First-principles data

Crystal	System	Method	Remark	Oxygen K-edge absorption threshold shift ΔE relative to the same atom in the absence of the defect [eV]	O K-edge XANES centroid shift (same atom, with defect minus without) [eV]
InGaZnO4 in the amorphous state	O atom (neighbours Zn at 1.96 Å (which has 4 O), Zn at 2.03 Å (4 O), In at 2.19 Å (6 O), In at 2.23 Å (6 O); 2.58 Å from the defect) at an O vacancy (charge +2; the missing O was bonded to 1 Ga and 2 Zn; nearest metals Zn at 2.2 Å, Ga at 2.5 Å, Zn at 2.8 Å, Ga at 3.1 Å and Ga at 3.5 Å)	LAK with a full core hole on r2SCAN geometries	such values missed their lab check; a learned potential made the glass	0.18	-0.33